Computed values

HSE06 predicts that the N-vacancy pair (N<sub>O</sub>–V<sub>O</sub>) in cubic Sc<sub>2</sub>O<sub>3</sub> (minimum-energy configuration at every charge state) (remark: not checked against measurements) has a minimum principal component of the elastic dipole tensor, charge state +1, Fermi level at the valence band maximum (positive for expansion) of 0.1 eV, a P<sub>2</sub> (principal elastic dipole components ordered P<sub>1</sub> ≤ P<sub>2</sub> ≤ P<sub>3</sub>, positive = expansive), q = +1, E<sub>F</sub> = E<sub>VBM</sub> of 6.0 eV and a most positive principal value of the elastic dipole tensor for charge state +1, Fermi level pinned at the VBM (positive for an expansive defect) of 6.8 eV.

r²SCAN predicts that N on Si's site next to Te on Si's site in diamond cubic Si in Fd-3m (in its lowest form at each charge) has a minimum principal component of the elastic dipole tensor, charge state +1, Fermi level at the valence band maximum (positive for expansion) of -12.7 eV, a P<sub>2</sub> (principal elastic dipole components ordered P<sub>1</sub> ≤ P<sub>2</sub> ≤ P<sub>3</sub>, positive = expansive), q = +1, E<sub>F</sub> = E<sub>VBM</sub> of -12.7 eV and a most positive principal value of the elastic dipole tensor for charge state +1, Fermi level pinned at the VBM (positive for an expansive defect) of 9.2 eV.

DD-r2SCAN gives the La-vacancy pair (La<sub>Zr</sub>–V<sub>O</sub>) in monoclinic ZrO<sub>2</sub> (minimum-energy configuration at every charge state) (remark: not checked against measurements) a minimum principal component of the elastic dipole tensor, charge state +1, Fermi level at the valence band maximum (positive for expansion) of 4.7 eV, a P<sub>2</sub> (principal elastic dipole components ordered P<sub>1</sub> ≤ P<sub>2</sub> ≤ P<sub>3</sub>, positive = expansive), q = +1, E<sub>F</sub> = E<sub>VBM</sub> of 12.2 eV and a most positive principal value of the elastic dipole tensor for charge state +1, Fermi level pinned at the VBM (positive for an expansive defect) of 15.8 eV.

DD-r2SCAN predicts that the Sc-H pair (Sc<sub>Al</sub>–H<sub>i</sub>) in wurtzite AlN in No. 186 (minimum-energy configuration at every charge state) (remark: not checked against measurements) has a minimum principal component of the elastic dipole tensor, charge state +1, Fermi level at the valence band maximum (positive for expansion) of 9.6 eV, a P<sub>2</sub> (principal elastic dipole components ordered P<sub>1</sub> ≤ P<sub>2</sub> ≤ P<sub>3</sub>, positive = expansive), q = +1, E<sub>F</sub> = E<sub>VBM</sub> of 10.9 eV and a most positive principal value of the elastic dipole tensor for charge state +1, Fermi level pinned at the VBM (positive for an expansive defect) of 15.3 eV.

r²SCAN gives a Cl-for-Te substitution (Cl<sub>Te</sub>) in zinc-blende ZnTe (minimum-energy configuration at every charge state) (remark: not checked against measurements) a minimum principal component of the elastic dipole tensor, charge state +1, Fermi level at the valence band maximum (positive for expansion) of -0.3 eV, a P<sub>2</sub> (principal elastic dipole components ordered P<sub>1</sub> ≤ P<sub>2</sub> ≤ P<sub>3</sub>, positive = expansive), q = +1, E<sub>F</sub> = E<sub>VBM</sub> of -0.3 eV and a most positive principal value of the elastic dipole tensor for charge state +1, Fermi level pinned at the VBM (positive for an expansive defect) of 2.4 eV.

HSE06 predicts that the Mg-Ti pair (Mg<sub>Si</sub>–Ti<sub>Si</sub>) in 4H-SiC (minimum-energy configuration at every charge state) (remark: not checked against measurements) has a minimum principal component of the elastic dipole tensor, charge state -1, Fermi level at the valence band maximum (positive for expansion) of 13.3 eV, a P<sub>2</sub> (principal elastic dipole components ordered P<sub>1</sub> ≤ P<sub>2</sub> ≤ P<sub>3</sub>, positive = expansive), q = -1, E<sub>F</sub> = E<sub>VBM</sub> of 20.8 eV and a most positive principal value of the elastic dipole tensor for charge state -1, Fermi level pinned at the VBM (positive for an expansive defect) of 22.1 eV.

DD-r2SCAN predicts that F on O's site next to Sc on Hf's site in HfO2 in Pca21 (in its lowest form at each charge) (remark: not checked against measurements) has a lowest principal elastic dipole moment at charge 0 (positive sign: defect expands the lattice) of -2.1 eV, a second-largest principal component of the elastic dipole tensor for charge state 0 (positive if the defect expands the lattice) of 1.0 eV and an elastic dipole tensor, max. principal value (q = 0, > 0 for expansion) of 2.4 eV.

r²SCAN gives the B-O pair (B<sub>C</sub>–O<sub>C</sub>) in C in No. 227 (minimum-energy configuration at every charge state) a minimum principal component of the elastic dipole tensor, charge state +1, Fermi level at the valence band maximum (positive for expansion) of 6.0 eV, a P<sub>2</sub> (principal elastic dipole components ordered P<sub>1</sub> ≤ P<sub>2</sub> ≤ P<sub>3</sub>, positive = expansive), q = +1, E<sub>F</sub> = E<sub>VBM</sub> of 9.6 eV and a most positive principal value of the elastic dipole tensor for charge state +1, Fermi level pinned at the VBM (positive for an expansive defect) of 9.6 eV.